Simulation summary

NaTlOsF6 (P312) / r²SCAN / mean Bader charge on sodium atoms: 0.91 e / mean Bader charge on thallium atoms: 0.94 e / mean Bader charge on osmium atoms: 2.33 e / mean Bader charge on fluorine atoms: -0.70 e
CrV4Se8 (F-43m) / r2SCAN + spin-orbit coupling / spin magnetization: 0.42 T
Ba2Ag3Ge (Pmm2) / r²SCAN / orbital-resolved DOS at EF for Ba 5d (eV⁻¹ per Ba atom): 0.70 / orbital-resolved DOS at EF for Ag 4d (eV⁻¹ per Ag atom): 0.060 / orbital-resolved DOS at EF for Ge 4s (eV⁻¹ per Ge atom): 0.039 / orbital-resolved DOS at EF for Ge 4p (eV⁻¹ per Ge atom): 1.47
KTaOBr4 (C2) / HSE06 / calculated band gap: 3.24 eV